Calculated properties

crystal, system, theory, remark, result
low-density a-InGaZnO4 model with ρ = 5.24 g·cm⁻³, "O atom (bonded to 2 Ga and 2 Zn; 2.84 Å from the defect) at an O vacancy holding one H (charge +1; as H on metal; the missing O was bonded to 2 Ga and 1 Zn; nearest metals Ga at 1.8 Å, Zn at 2.0 Å, Ga at 2.7 Å, Zn at 3.1 Å and Zn at 3.6 Å)", r²SCAN, such values missed their lab check; a learned potential made the glass, nuclear quadrupole coupling constant C_Q of ¹⁷O 2.39 MHz; electric field gradient asymmetry parameter 0.66
"dried amorphous SiO2, with strained, exposed Si and 1.4 free OH per nm²", "SiH4 adsorbed, 1.45 nm² cell", ωB97M-V//r2SCAN+rVV10, not checked against measurements; one patch of a glass that a learned potential made; the slab has a lower form, energy change on adsorption of the intact molecule (negative if bound) -0.34 eV